ωB97M-V/SMD//B3LYP-D4 with no outer waters run on VCl5(H2O)⁻ (aq), octahedral, one unpaired electron finished: intrinsic atomic orbital charge on V = 1.17 e, mean intrinsic atomic orbital charge per Cl ligand = -0.46 e, intrinsic atomic orbital charge on the water ligand = 0.15 e, intrinsic atomic orbital charge on the most positive H = 0.431 e, spin population on V = 1.07